Simulation summary

[DFT (PBE)] ordered YSc0.5In0.5N2 [#139]: calculated band-gap energy = 0.50 eV
[DFT (r2SCAN)] ordered In0.25Ga0.25Al0.5Sb [#1], P1 site ordering, fraction of unlike pairs = 54%: cell volume per atom = 30.7 Å^3/atom
[DFT (PBE)] Pb3Zr2TiO9 [#6], +1.6% biaxial strain parallel to (010): strain energy per atom = 3.514 meV atom⁻¹, average in-plane normal stress (+ tensile, − compressive) = 2.314 GPa
[rSCAN] HFeO2 [Pmn21], +2.25% shear strain between [100] and [001]: DOS near E_F (about ±0.2 eV) = 0.145 states/eV per atom, electron spin polarization in an energy window around E_F = -100 %, largest local spin magnetic moment μ_spin = 0.970 μB; vs measured: unstrained HFeO2 (α (goethite), Pnma): ordered moment = 4 μB (for Fe)